Computed values

Calculations on Al2AgCu5 (P4/mmm) with hybrid DFT (HSE06) (remark: doubtful: it includes the strain energy of another functional's geometry) yield an E_f of -0.13 eV per atom. With hybrid DFT (HSE06), we obtain for FrInO2 (I-42d) (-1% uniaxial deformation along [100]) a calculated Eg of 3.13 eV.